Within DFT-HSE06, the Mn-Cd pair (MnGa–CdGa) in wurtzite GaN [No. 186] (charge +1, spin 1, about Cs symmetry, nucleus: Ga with 4 N at 1.92 to 2.01 Å, 3.22 Å from the atom with the most spin, mean of 2 alike) (remark: the isotropic part lacks core polarization) is found to have a principal value of A(⁶⁹Ga) closest to zero of 25.7 MHz, an intermediate-magnitude principal value of the ⁶⁹Ga hyperfine tensor of 26.0 MHz and a ⁶⁹Ga A-tensor eigenvalue of largest magnitude of 31.7 MHz.
Within DFT-HSE06, Li on Ga's site next to Li on Ga's site in beta-Ga2O3 [C2/m] (charge -1, spin 1/2, on the Ga site with 4 O at a mean 1.84 Å and the Ga site with 4 O at a mean 1.84 Å, about C2 symmetry, nucleus: Ga with 6 O at 1.94 to 2.10 Å, 1.94 Å from the atom with the most spin, mean of 2 alike) (remark: the isotropic part lacks core polarization) is found to have a principal value of A(⁶⁹Ga) closest to zero of -47.5 MHz, an intermediate-magnitude principal value of the ⁶⁹Ga hyperfine tensor of -48.6 MHz and a ⁶⁹Ga A-tensor eigenvalue of largest magnitude of -49.4 MHz.
A Ta interstitial defect (Taᵢ) in ZB GaAs (charge +1, spin 1, about C3v symmetry, nucleus: Ga with 4 As at 2.39 to 2.61 Å and 1 Ta at 2.52 Å, 2.52 Å from the atom with the most spin) was studied in DFT-HSE06 (remark: the isotropic part lacks core polarization), where its principal value of A(⁶⁹Ga) closest to zero equals -129 MHz, its intermediate-magnitude principal value of the ⁶⁹Ga hyperfine tensor equals -129 MHz and its ⁶⁹Ga A-tensor eigenvalue of largest magnitude equals -129 MHz.